Calculations on orthorhombic TiRuTaVO8 (space group Imm2) with PBEsol (remark: doubtful: the cell and its end members may not have kept one structure) yield an energy of mixing ΔE_mix (reference states: Ti2TaVO8 and Ru2TaVO8, both in space group Imm2) of 26.81 meV/atom.